Simulation summary

[HSE03] Hf₄N (space group Pm-3m), uniaxial strain ∥ [001]: -2.25%, transverse dimensions constant: density of states within about 0.2 eV of the Fermi level = 0.797 states/eV per atom, energy relative to the unstrained cell = 7.207 meV/atom, uniaxial stress, positive in tension = -5.964 GPa
[vdW-DF2] ordered CdS₀.₄Se₀.₆ (space group R3m), +1% biaxial strain parallel to (0001): energy relative to the unstrained cell = 1.135 meV/atom, mean in-plane stress, positive in tension = 0.707 GPa
[DFT (r2SCAN)] Sr₂Mg₃O₅ (space group Immm) (remark: without LO-TO splitting): top optical phonon = 605 cm-1
[RPA@PBEsol] Pd₂B (space group I4/mcm) (remark: doubtful: it includes the strain energy of another functional's geometry): energy of formation = -0.1 eV/atom
[hybrid DFT (HSE06)] WRuAl (space group P3₁12): calculated band gap = 0.0 eV
[PET-OMAD-S (machine-learned potential)] ordered Al₀.₅In₀.₅N (space group Pmc2₁): volume = 13 Å³/atom
[DFT (r2SCAN)] Ba2Cu3S5 (space group Cmmm), +3% biaxial strain in the (001) plane, other dimensions held: density of states within about 0.2 eV of the Fermi level = 0.358 states/eV per atom, energy relative to the unstrained cell = 21.60 meV/atom, mean in-plane stress, positive in tension = 4.407 GPa
[PET-OMat-S (machine-learned potential)] SrAl2C2 (space group P-3m1): elastic constant C44 = 91.37 GPa, Poisson's ratio (Hill average) = 0.158, longitudinal speed of sound in a polycrystal = 7.787 km/s, transverse speed of sound in a polycrystal = 4.965 km/s, elastic Debye temperature = 668.4 K